{"compound": "La4PdPt3Si4", "space_group": "P1", "system": "atomic ordering with P1 symmetry", "method": "DFT (PBEsol)", "density of states within about 0.4 eV of the Fermi energy [states/eV per atom]": 0.668, "ΔE vs. C2 order [meV per atom]": 0.175}
{"compound": "bcc argon", "method": "GW (G0W0 from LDA)", "theoretical Eg^dir [eV]": 13.52, "experiment": "Ar (fcc, Fm-3m): band gap 14.19 eV"}
{"compound": "ordered Cs3Ta0.5Nb0.5Po4", "space_group": "P-43m", "method": "HLE17", "theoretical Eg^dir [eV]": 1.415}
{"compound": "BaCu4As2", "space_group": "R-3m", "system": "-0.8% equibiaxial strain in (0001)", "method": "r2SCAN meta-GGA", "density of states within about 0.2 eV of the Fermi energy [states/eV per atom]": 0.244, "strain energy per atom [meV per atom]": 1.702, "mean in-plane stress σ∥ (positive = tensile) [GPa]": -1.552}